Calculations on MnCo<sub>7</sub> [#225] (+1% biaxial strain in the (110) plane, other dimensions held) with DFT (PBEsol) yield a mean nearest-neighbour distance of 2.458 Å, a minimum first-shell distance around Mn of 2.458 Å and a largest Mn–ligand distance in the first coordination shell of 2.483 Å.

Calculations on SnO2 [I4/m] (+1.12% shear strain between [100] and [001]) with DFT (r2SCAN) yield a mean nearest-neighbour distance of 2.056 Å, a minimum first-shell distance around Sn of 2.046 Å and a largest Sn–ligand distance in the first coordination shell of 2.111 Å.